DFT results

Crystal	System	Method	Remark	Result
a Ge dangling bond (backed by two Si and one Ge) near the interface of SiO2 on relaxed Si0.75Ge0.25(001)	0.9 Å into the Si0.75Ge0.25 from interface 1, total charge 0, reaction: Ge-H → bare Ge + H in a nearby bond	r²SCAN + transition-state theory with a kT/h prefactor	one path at one site in one model; the same calculation in HSE06 missed its lab check	log10 k_f (k_f in s⁻¹, ZPE-corrected) at 125 °C -13.7; log10 k_f (k_f in s⁻¹, ZPE-corrected) at 400 °C -2.6
Si₂Ge-back-bonded Ge dangling bond near the interface of SiO2 with strain-free Si0.25Ge0.75(001)	0.9 Å into the Si0.25Ge0.75 from interface 1, total charge 0, reaction: Ge-H + HF → Ge-F + H2	RPBE + transition-state theory with a kT/h prefactor	one path at one site in one model; an end point may not be fully relaxed; not checked against measurements	log10 k_f (k_f in s⁻¹, ZPE-corrected) at 125 °C -6.6; log10 k_f (k_f in s⁻¹, ZPE-corrected) at 400 °C 1.6; decadic logarithm of the ZPVE-corrected rate constant of the reverse reaction in s⁻¹ at 125 °C 2.6; decadic logarithm of the ZPVE-corrected rate constant of the reverse reaction in s⁻¹ at 400 °C 7.0
dangling bond on Si bonded to two C and one O, near the interface between SiO2 and the underlying 3C-SiC(001)	0.7 Å into the 3C-SiC from interface 1, total charge 0, reaction: Si• + H2 → Si-H + H	LC-ωPBE + transition-state theory with a kT/h prefactor	one path at one site in one model; the same calculation in HSE06 missed its lab check	log10 k_f (k_f in s⁻¹, ZPE-corrected) at 125 °C 5.6; log10 k_f (k_f in s⁻¹, ZPE-corrected) at 400 °C 8.8
V_O defect in the interface region of HfO2 on Si(001)	2.7 Å into the amorphous HfO2 from interface 1, the upper (001) face of Si against HfO2, total charge +1, reaction: H in the O vacancy → the vacancy + H on a nearby anion	HISS + transition-state theory with a kT/h prefactor	one path at one site in one model; not checked against measurements	log10 k_f (k_f in s⁻¹, ZPE-corrected) at 125 °C -23.0; log10 k_f (k_f in s⁻¹, ZPE-corrected) at 400 °C -8.1; decadic logarithm of the ZPVE-corrected rate constant of the reverse reaction in s⁻¹ at 125 °C 1.4; decadic logarithm of the ZPVE-corrected rate constant of the reverse reaction in s⁻¹ at 400 °C 6.3
(001) silicon with a SiO2 overlayer	Si dangling bond (backed by three Si, a centre of the Pb family) near the interface, 0.9 Å into the Si from interface 1, total charge 0, reaction: Si-F + H2O → Si-OH + HF	HISS + transition-state theory with a kT/h prefactor	one path at one site in one model; the reactants have a lower arrangement; not checked against measurements	log10 k_f (k_f in s⁻¹, ZPE-corrected) at 125 °C 1.8; log10 k_f (k_f in s⁻¹, ZPE-corrected) at 400 °C 6.6
V_O near the SiO2/Si0.5Ge0.5(001) interface, Si0.5Ge0.5 strained to Si	2.0 Å into the amorphous SiO2 from interface 1, total charge +1, reaction: among the atoms of Si-H-Si, a step that breaks Si-H and forms Si-Si and O-H	HSE06 + transition-state theory with a kT/h prefactor	one path at one site in one model; a more direct path may be much lower; not checked against measurements	log10 k_f (k_f in s⁻¹, ZPE-corrected) at 125 °C -20.3; log10 k_f (k_f in s⁻¹, ZPE-corrected) at 400 °C -6.5
regular Si-N bond near the Si4O5N2/Si(001) interface	0.9 Å into the Si from interface 1, total charge 0, reaction: Si-N + H2 → Si-H + H-N	HSE06 + transition-state theory with a kT/h prefactor	one path at one site in one model; not checked against measurements	log10 k_f (k_f in s⁻¹, ZPE-corrected) at 125 °C -4.4; log10 k_f (k_f in s⁻¹, ZPE-corrected) at 400 °C 2.9; decadic logarithm of the ZPVE-corrected rate constant of the reverse reaction in s⁻¹ at 125 °C -13.7; decadic logarithm of the ZPVE-corrected rate constant of the reverse reaction in s⁻¹ at 400 °C -2.6
near-interface Si dangling bond with three Si back-bonds at HfSiO4/Si(001)	0.5 Å into the Si from interface 2, the lower (001) face of Si against HfSiO4, total charge 0, reaction: Si• + H2O → Si-OH + H	r²SCAN+rVV10 + transition-state theory with a kT/h prefactor	one path at one site in one model; the released atom ends up bonded, not free; an end point may not be fully relaxed; more than one step, with one saddle converged; the path dips below its start; not checked against measurements	log10 k_f (k_f in s⁻¹, ZPE-corrected) at 125 °C 5.5; log10 k_f (k_f in s⁻¹, ZPE-corrected) at 400 °C 8.8